First-principles data

Task: estimate the r2SCAN result for Ba4In6O13 in Iba2.
Answer: hole eff. mass (c direction) 0.42 m_0 and hole mass along the a-axis 0.50 m_0

Q: What does r2SCAN+rVV10 give for BeIn2Se4 in I-4?
A: The V_zz(Be) is -0.027 ×10²¹ V/m², the Be quadrupolar asymmetry parameter η_Q is 0.00, the absolute value of eQV_zz/h at the beryllium nucleus is 0.035 MHz, the maximum beryllium nuclear quadrupole resonance (NQR) frequency is 0.017 MHz, the V_zz(Se) is -20.9 ×10²¹ V/m² and the Se quadrupolar asymmetry parameter η_Q is 0.25.

Q: What does r2SCAN give for Ca3Ag4Al7 in C2/m?
A: The cell volume per atom is 20.0 Å3/atom.

Task: estimate the r2SCAN result for LaCoZn3 in P21/m.
Answer: magnetization 0.20 T and spin polarization at the Fermi level -11 %